Computed values

[DFT-PBEsol] Ga3SbS4 (I4/mmm), (100) surface, 8.1 Å film: electron work function = 4.25 eV
[rVV10] hexagonal VWSe₂Te₂ (P-6m2), S at the Se position, 1 of 8 replaced: length of lattice vector a = 3.465 angstrom, lattice parameter c = 13.63 angstrom, average distance from the dopant site to its 3 nearest neighbors = 2.471 angstrom, ΔV/V (per-atom volumes) = -0.835 %